DFT results

bare Ru(0001) surface, Cl atom (in Cl4W; bonded to W) of reacted WCl6 (split into Cl4W (on Ru) and 2 × Cl (on Ru)), coverage 0.99 per nm²
functional: r2SCAN+rVV10
remark: other products may be lower
d(Cl–W): 2.29 Å
z coordinate relative to the highest non-hydrogen atom of the slab without adsorbate: 3.8 Å